Simulation summary

Crystal & Space group & Functional & Remark & Magnetic moment per atom [μ_B/atom] \\
\hline
In$_{2}$SrGeO$_{6}$ & No. 45 & r²SCAN & - & 0.00 \\
GdBrCl & No. 160 & r2SCAN+rVV10 & the magnetic order is undecided & 2.67 \\